cubic Ba$_{2}$AuP(110) slab (space group Fm$\bar{3}$m, #225), 8.3 Å thick film
functional: DFT (LDA)
valence band maximum below the vacuum level: 3.26 eV